Simulation summary

diamond cubic silicon (Fd3̄m), N–Sn defect pair (N_Si–Sn_Si), net spin 1 μB at charge 0 and 0 μB at charge -1 | HISS (remark: such values missed their lab check) | vertical photoionization energy (electron release from charge -1): 0.49 eV | vertical emission energy if radiative (hole capture at charge -1): 0.94 eV | vertical photoionization energy (hole release from charge 0): 1.42 eV
alpha-gallium nitride, Sn–H defect pair (Sn_Ga–Hᵢ), net spin 1 μB at charge +1 and 0 μB at charge 0, in a metastable form at charge 0 | DFT-r2SCAN (remark: one charge is never the lowest (negative U); such energies were too low in their lab check) | vertical photoionization energy (electron release from charge 0): 1.54 eV | vertical emission energy if radiative (hole capture at charge 0): 0.83 eV | vertical photoionization energy (hole release from charge +1): 2.32 eV
wurtzite aluminum nitride (P6₃mc), Se at the N position (Se_N), net spin 0 μB at charge +1 and 1 μB at charge 0 | HISS (remark: such values missed their lab check) | vertical photoionization energy (electron release from charge 0): 2.33 eV | vertical emission energy if radiative (hole capture at charge 0): 4.29 eV
C-type yttrium oxide, Cu at the Y position (Cu_Y), on the Y site with 6 O neighbours at a mean 2.28 Å, net spin 1 μB at charge +1 and 2 μB at charge 0, in a metastable form at charge 0 | DFT-HSE06 (remark: the host also self-traps holes; such energies were too low in their lab check) | vertical photoionization energy (hole release from charge +1): 2.34 eV